- amorphous WO3, reaction W-O + HF → W-F + H-O of one molecule with one W-O bond, at one 1.93 Å bond picked as typical, with the attacked W bonded to 6 O, and the leaving O to 2 W at an angle of 109° to the bond: transition-state theory on r²SCAN+rVV10 (remark: not checked against measurements; a learned potential made the glass; its cells are open ones, with large voids; the search is unsure in glasses with a metal; the attacked bond doesn't fully break; no tunnelling or back reaction) log₁₀ k (k in s⁻¹, from the reactant complex, 400 °C) 5.9, log₁₀ of the pseudo-first-order rate constant per bond in s⁻¹, in equilibrium with gas at 1 bar and 400 °C 2.9, log₁₀ k (k in s⁻¹, from the reactant complex, 900 °C) 8.3, log₁₀ of the pseudo-first-order rate constant per bond in s⁻¹, in equilibrium with gas at 1 bar and 900 °C 4.0
- outward migration of hydrogen at the Co/Si-terminated (110) surface of CoSi2, the least strongly bound of 9.9 H/nm² adsorbed atoms (8 per cell), the others staying on the surface, from its preferred site 2.15 to 4.3 Å below the surface up to its preferred site in the top 2.15 Å, without quantum tunnelling: r²SCAN+rVV10 + harmonic transition-state theory on rescaled rev-vdW-DF2 geometries and vibrations (remark: not checked against measurements) log₁₀[k(200 °C)/s⁻¹] 11.3, log₁₀[k(300 °C)/s⁻¹] 11.6, log₁₀[k(400 °C)/s⁻¹] 11.8
- F out-diffusion at Sc-terminated ScSi(010), axes c < a < b, 1.7 F atoms/nm², from its most stable site 2.15 to 4.3 Å deep to that up to 2.15 Å deep: RPBE + harmonic transition-state theory on rescaled rev-vdW-DF2 geometries and vibrations (remark: not checked against measurements) log₁₀[k(200 °C)/s⁻¹] -4.8, log₁₀[k(300 °C)/s⁻¹] -1.6, log₁₀[k(400 °C)/s⁻¹] 0.5
- migration of atomic nitrogen into the Ir(211) stepped surface, N overlayer of areal density 5.5 nm⁻² (4 atoms per cell), most weakly held atom penetrating from its optimal site on the surface to its optimal site no more than 2.15 Å beneath it, remainder left adsorbed: RPBE + harmonic transition-state theory on rescaled rev-vdW-DF2 geometries and vibrations (remark: not checked against measurements; metastable, as a structure with two adatoms bonded lies lower) log₁₀[k(200 °C)/s⁻¹] -10.5, log₁₀[k(300 °C)/s⁻¹] -6.4, log₁₀[k(400 °C)/s⁻¹] -3.6
- inward diffusion of N at the Ru(10-11) surface, the most weakly bound atom of an adsorbed layer of 10.6 N atoms/nm² (7 per cell), with the others left on the surface, from its most stable site up to 2.15 Å deep to that 2.15 to 4.3 Å deep: rev-vdW-DF2 + harmonic transition-state theory (remark: not checked against measurements) log₁₀[k(200 °C)/s⁻¹] -1.5, log₁₀[k(300 °C)/s⁻¹] 1.1, log₁₀[k(400 °C)/s⁻¹] 2.9
- outward diffusion of O at the Pt(111) surface, the most weakly bound atom of an adsorbed layer of 4.2 O atoms/nm² (2 per cell), with the others left on the surface, from its most stable site up to 2.15 Å deep to that on the surface: r²SCAN+rVV10 + harmonic transition-state theory on rescaled rev-vdW-DF2 geometries and vibrations (remark: not checked against measurements) log₁₀[k(200 °C)/s⁻¹] 10.7, log₁₀[k(300 °C)/s⁻¹] 11.1, log₁₀[k(400 °C)/s⁻¹] 11.4
- a-CaMgSi2O6, reaction Ca-O + H2 → Ca-H + H-O of one molecule with one Ca-O bond, typical Ca–O bond of 2.33 Å, with 8 O around the attacked Ca and 1 Si, 1 Mg and 2 Ca on the leaving O, at angles of 84°, 91° and 140° to the bond: transition-state theory on r²SCAN+rVV10 (remark: not checked against measurements; a learned potential made the glass; other bonds change too; the search is unsure in glasses with a metal; includes the molecule's move from another atom, where it may react more easily; rough, as the saddle's unstable mode wasn't resolved; no tunnelling or back reaction) log₁₀ k (k in s⁻¹, from the reactant complex, 400 °C) 1.6, log₁₀ k (k in s⁻¹, from the reactant complex, 900 °C) 6.2
- amorphous In2O3, reaction In-O + H2 → In-H + H-O of one molecule with one In-O bond, at one 2.23 Å bond picked as typical, with the attacked In bonded to 6 O, and the leaving O to 4 In at angles of 101°, 103° and 114° to the bond: transition-state theory on r²SCAN+rVV10 (remark: not checked against measurements; a learned potential made the glass; other bonds change too; the search is unsure in glasses with a metal; reducing the cations instead may be far more favourable; rough, as the saddle's unstable mode wasn't resolved; no tunnelling or back reaction) log₁₀ k (k in s⁻¹, from the reactant complex, 400 °C) 8.2, log₁₀ of the pseudo-first-order rate constant per bond in s⁻¹, in equilibrium with gas at 1 bar and 400 °C -8.0, log₁₀ k (k in s⁻¹, from the reactant complex, 900 °C) 10.0, log₁₀ of the pseudo-first-order rate constant per bond in s⁻¹, in equilibrium with gas at 1 bar and 900 °C -2.0
- outward diffusion of H at the W(100) surface, 1.2 H atoms/nm², from its most stable site up to 2.15 Å deep to that on the surface, no tunneling: rev-vdW-DF2 + harmonic transition-state theory (remark: this method missed its lab check; almost no barrier, so only a formal rate) log₁₀[k(200 °C)/s⁻¹] 13.0, log₁₀[k(300 °C)/s⁻¹] 13.1, log₁₀[k(400 °C)/s⁻¹] 13.1
- S diffusion into the Si-terminated IrSi(011) surface, b<a<c, 1.3 S/nm², from the preferred site on the surface down to the preferred site no deeper than 2.15 Å: BEEF-vdW + harmonic transition-state theory on rescaled rev-vdW-DF2 geometries and vibrations (remark: not checked against measurements; a whole plane shifted sideways, so it may depend on the slab's size; a lower route may have been missed; the saddle leads to a state with a displaced host atom) log₁₀[k(200 °C)/s⁻¹] -33.4, log₁₀[k(300 °C)/s⁻¹] -25.4, log₁₀[k(400 °C)/s⁻¹] -19.7
- outward migration of nitrogen at the Si/Ti-terminated (210) surface of TiSi, axes b < c < a, the most weakly bound atom of an adsorbed layer of 10.3 N atoms/nm² (10 per cell), with the others left on the surface, from its most stable site 2.15 to 4.3 Å deep to that up to 2.15 Å deep: BEEF-vdW + harmonic transition-state theory on rescaled rev-vdW-DF2 geometries and vibrations (remark: not checked against measurements; the layer reconstructs the surface, and other reconstructions may be lower) log₁₀[k(200 °C)/s⁻¹] 0.4, log₁₀[k(300 °C)/s⁻¹] 2.6, log₁₀[k(400 °C)/s⁻¹] 4.1
- F diffusion toward the surface at the Si-terminated (021) face of C49-phase TiSi2, axes a < c < b, 1.2 F atoms/nm², from its most stable site up to 2.37 Å deep to that on the surface: BEEF-vdW + harmonic transition-state theory on rescaled rev-vdW-DF2 geometries and vibrations (remark: not checked against measurements; the real surface would probably be partly covered by its own adatoms; a host atom moved far off its site; metastable, as a structure with a displaced host atom lies lower) log₁₀[k(200 °C)/s⁻¹] 9.9, log₁₀[k(300 °C)/s⁻¹] 10.4, log₁₀[k(400 °C)/s⁻¹] 10.8
- subsurface C migration toward the (100) surface of Mo, 1.3 C nm⁻², initial state: lowest-energy site 2.15–4.3 Å deep, final state: lowest-energy site ≤ 2.15 Å deep: r²SCAN+rVV10 + harmonic transition-state theory on rescaled rev-vdW-DF2 geometries and vibrations (remark: the same calculation in rev-vdW-DF2 missed its lab check) log₁₀[k(200 °C)/s⁻¹] -3.2, log₁₀[k(300 °C)/s⁻¹] -0.4, log₁₀[k(400 °C)/s⁻¹] 1.7
- a-InGaZnO4, reaction Ga-O + CH3OH → Ga-OCH3 + H-O of one molecule with one Ga-O bond, breaking one 1.84 Å bond, chosen for its low saddle-point energy, between an attacked Ga with 4 O ligands and a leaving O linking 3 Ga at 114° and 152° to the bond: transition-state theory on r²SCAN+rVV10 (remark: not checked against measurements; a learned potential made the glass; other bonds change too; may be several orders of magnitude too high; the search is unsure in glasses with a metal; includes the molecule's move from another atom, where it may react more easily; the attacked bond doesn't fully break; a higher saddle may lie on the way; no tunnelling or back reaction) log₁₀ k (k in s⁻¹, from the reactant complex, 25 °C) 6.2
- H diffusing outward at the hexagonal MoSi2(10-11) surface with Si termination, 7 H per cell (9.8 nm⁻²), the most weakly bound one diffusing out from its most stable site within 2.15 Å depth to the most stable surface site while the others stay on the surface, no tunneling: BEEF-vdW + harmonic transition-state theory on rescaled rev-vdW-DF2 geometries and vibrations (remark: not checked against measurements) log₁₀[k(200 °C)/s⁻¹] 12.0, log₁₀[k(300 °C)/s⁻¹] 12.2, log₁₀[k(400 °C)/s⁻¹] 12.4
- a-SnO2, reaction Sn-O + NH3 → Sn-NH2 + H-O of one molecule with one Sn-O bond, one typical bond, r = 2.07 Å, θ(Sn–O–Sn) = 113°/128° to it, nearest neighbors of attacked Sn: 5 O, of leaving O: 3 Sn: transition-state theory on r²SCAN+rVV10 (remark: not checked against measurements; a learned potential made the glass; other bonds change too; may be several orders of magnitude too high; the search is unsure in glasses with a metal; includes the molecule's move from another atom, where it may react more easily; the attacked bond doesn't fully break; no tunnelling or back reaction) log₁₀ k (k in s⁻¹, from the reactant complex, 25 °C) -8.0
- H out-diffusion at Si-terminated Mo3Si(110), 7 H per cell (10.3 nm⁻²), the most weakly bound one diffusing out from its most stable site within 2.15 Å depth to the most stable surface site while the others stay on the surface, no tunneling: RPBE + harmonic transition-state theory on rescaled rev-vdW-DF2 geometries and vibrations (remark: not checked against measurements; a lower route may have been missed) log₁₀[k(200 °C)/s⁻¹] 9.5, log₁₀[k(300 °C)/s⁻¹] 10.1, log₁₀[k(400 °C)/s⁻¹] 10.6
- inward hopping of O at the Cu (111) facet, O overlayer of areal density 5.9 nm⁻² (3 atoms per cell), most weakly held atom penetrating from its optimal site on the surface to its optimal site no more than 2.15 Å beneath it, remainder left adsorbed: BEEF-vdW + harmonic transition-state theory on rescaled rev-vdW-DF2 geometries and vibrations (remark: not checked against measurements; rough, as the saddle is mainly a motion of other atoms; the saddle leads to a state with another adatom moved) log₁₀[k(200 °C)/s⁻¹] 1.7, log₁₀[k(300 °C)/s⁻¹] 3.7, log₁₀[k(400 °C)/s⁻¹] 5.2
- hydrogen in-diffusion at the Al-terminated (001) surface of θ-CuAl2, 1.4 H atoms per nm², from the lowest-energy adsorption site to the lowest-energy subsurface site at depth ≤ 2.15 Å, without tunneling: r²SCAN+rVV10 + harmonic transition-state theory on rescaled rev-vdW-DF2 geometries and vibrations (remark: not checked against measurements) log₁₀[k(200 °C)/s⁻¹] 3.2, log₁₀[k(300 °C)/s⁻¹] 4.9, log₁₀[k(400 °C)/s⁻¹] 6.1
- amorphous SiO2 with one OH group to six Si (modelled as Si36O75H6), reaction Si-O + CH3OH → Si-OCH3 + H-O of one molecule with one Si-O bond, at one 1.62 Å bond picked as typical, with the attacked Si bonded to 4 O, and the leaving O to 2 Si at an angle of 128° to the bond: transition-state theory on r²SCAN+rVV10 (remark: not checked against measurements; the glass is a bond-switching model; may be several orders of magnitude too high; the highest of 2 saddles; rough, as the saddle's unstable mode wasn't resolved; a higher saddle may lie on the way; no tunnelling or back reaction) log₁₀ k (k in s⁻¹, from the reactant complex, 25 °C) -14.7, log₁₀ of the pseudo-first-order rate constant per bond in s⁻¹, in equilibrium with gas at 1 bar and 25 °C -23.2
- N diffusion into the Si-terminated ZrSi2(021) surface, axes c < a < b, the most weakly bound atom of an adsorbed layer of 4.9 N atoms/nm² (3 per cell), with the others left on the surface, from its most stable site up to 2.58 Å deep to that 2.58 to 5.16 Å deep: BEEF-vdW + harmonic transition-state theory on rescaled rev-vdW-DF2 geometries and vibrations (remark: not checked against measurements; a lower route may have been missed) log₁₀[k(200 °C)/s⁻¹] -12.0, log₁₀[k(300 °C)/s⁻¹] -7.6, log₁₀[k(400 °C)/s⁻¹] -4.5
- a-GeS2, reaction S-S + CH3OH → S-OCH3 + H-S of one molecule with one S-S bond, at one 2.06 Å bond picked for a low product, with the attacked S bonded to 1 S and 1 Ge, and the leaving S to 1 S and 1 Ge at an angle of 95° to the bond: transition-state theory on r²SCAN+rVV10 (remark: not checked against measurements; a learned potential made the glass; may be several orders of magnitude too high; the highest of 2 saddles; no tunnelling or back reaction) log₁₀ k (k in s⁻¹, from the reactant complex, 25 °C) -39.8, log₁₀ of the pseudo-first-order rate constant per bond in s⁻¹, in equilibrium with gas at 1 bar and 25 °C -41.6
- inward diffusion of Cl at the Si-terminated PtSi(011) surface, axes b < a < c, 1.3 Cl atoms/nm², from its most stable site on the surface to that 2.37 to 4.73 Å deep: r²SCAN+rVV10 + harmonic transition-state theory on rescaled rev-vdW-DF2 geometries and vibrations (remark: not checked against measurements; rough, as the saddle is mainly a motion of other atoms; the saddle leads to a state with a displaced host atom) log₁₀[k(200 °C)/s⁻¹] -65.6, log₁₀[k(300 °C)/s⁻¹] -52.1, log₁₀[k(400 °C)/s⁻¹] -42.6
- a-La2Hf2O7, reaction Hf-O + NH3 → Hf-NH2 + H-O of one molecule with one Hf-O bond, attack at Hf with 6 O nearest neighbors, breaking a typical 2.02 Å bond to O, which has 2 Hf and 1 La neighbors and bond angles of 104° and 138° with that bond: transition-state theory on r²SCAN+rVV10 (remark: not checked against measurements; a learned potential made the glass; other bonds change too; the search is unsure in glasses with a metal; includes the molecule's move from another atom, where it may react more easily; the attacked bond doesn't fully break; no tunnelling or back reaction) log₁₀ k (k in s⁻¹, from the reactant complex, 400 °C) 5.7, log₁₀ k (k in s⁻¹, from the reactant complex, 900 °C) 9.0